Crystal; Symmetry; Case; Theory; Magnetic moment [Bohr magnetons per atom]
Mn2SeTe; No. 21; +2% strain along [001], no Poisson relaxation; DFT-PBEsol; 0.00
Fe2CoPt; Pmm2; +1.6% biaxial strain in the (001) plane; DFT-PBE; 1.98
CaMn2O3; No. 65; -; DFT-PBE; 1.16
FeAl; Pm-3m; +1% uniaxial strain along [001]; DFT-PBE; 0.37